According to r²SCAN+rVV10, thiospinel CuTi2S4 (space group Fd-3m) has a shear modulus of 41 GPa and a Young's modulus of 108 GPa.